At the r²SCAN+U level, NaLaCo2O5 (Pnma) shows a formation energy of -2.1 eV per atom.
At the r²SCAN level, Ag9Au17Sb (Imm2) shows a formation energy of 0.0 eV per atom.
At the r²SCAN+rVV10 level, La4AgTe12 (Cm) shows a formation energy of -1.2 eV per atom.
At the r²SCAN level, CaN8 (Im-3m) shows a formation energy of -0.2 eV per atom.
At the r²SCAN+U level, FeHfO3 (Pnma) shows a formation energy of -2.8 eV per atom.
At the r²SCAN+rVV10 level, Cs4Li4CrMo3O16 (P-43m) shows a formation energy of -2.3 eV per atom.
According to r²SCAN, Nd3AcCu4O12 (Im-3) has a formation energy of -2.2 eV per atom.
At the r²SCAN+rVV10 level, CsScSe2 (R-3m) shows a formation energy of -1.9 eV per atom.
According to r²SCAN+rVV10, CuMg2AlTe4 (I-4) has a formation energy of -0.7 eV per atom.
At the r²SCAN level, Cu3NiO6 (P-3m1) shows a formation energy of -0.6 eV per atom.
According to r²SCAN+U, tetragonal SrTiO3 (I4/mcm) has a formation energy of -3.5 eV per atom. Experimentally, SrTiO3 (cubic, Pm-3m) has a formation enthalpy of -1670.7 kJ/mol (298 K).
According to r²SCAN+U, Ba3Cu3Sc4O12 (I4/mcm) has a formation energy of -2.9 eV per atom.